Computed values

[optB88-vdW] PtNiCu₂ in C2/m, (010)-oriented surface, t_film = 3.9 Å: work function φ = 4.7 eV
[DFT (LDA)] BiSbSe₂Te, Cl substitutional on Te (ClTe) in a sheet, 1 out of 7: work function φ = 4.8 eV
[DFT (r2SCAN)] Li2Sn5 in P4/mbm, (100) surface, 10.2 Å film: work function φ = 3.9 eV
[DFT (r2SCAN)] WPt in P4/mmm, (101)-oriented surface, t_film = 11.4 Å: work function φ = 5.3 eV
[vdW-DF2] ScInN₂, thin (110)-oriented layer, ~9 Å thick ({100} of the parent cubic lattice), outermost Sc replaced by Ga: work function φ = 4.8 eV
[DFT-PBE] omega-phase titanium, (0001)-oriented surface, t_film = 7.5 Å: work function φ = 3.7 eV [experiment: Ti (hcp, P63/mmc): work function = 4.45 eV ((0001) face)]
[PW91] HfSeTe in P3m1, two-dimensional (2D) nanosheet, thickness 1 layer: work function φ = 4.8 eV
[DFT-PBEsol] Na3Bi in Fm-3m, (110) surface, 8.1 Å film: work function φ = 3.5 eV
[optB86b-vdW] Nb₂CN in Imm2, (100)-oriented surface, t_film = 9.0 Å: work function φ = 4.2 eV
[DFT-PBEsol] NbGeCSi in P3m1, (11-20)-oriented surface, t_film = 5.5 Å: work function φ = 4.0 eV
[PBE+D3(BJ)] NbMoS₄ in Cm, two-dimensional (2D) nanosheet, thickness 1 layer: work function φ = 6.0 eV
[DFT-PBE] Pt, (111) film, about 12 Å thick, with Ni for the outermost Pt: work function φ = 4.8 eV